DFT results

crystal & case & theory & remark & minimum F-Cu internuclear distance [Å] & net Bader charge of the F solute atom [e] & V_Voronoi(F solute) [Å3] \\
\hline
fcc Cu bicrystal with an asymmetric 52.2° Σ75 boundary (3 4̄ 0)∥(2 1̄1 10) and interstitial F at the boundary & site no. 2 of 62 in order of increasing energy from a machine-learning potential, 1.04 solutes per nm² & r²SCAN & the solute changed the boundary's structure & 2.06 & -0.77 & 11.7 \\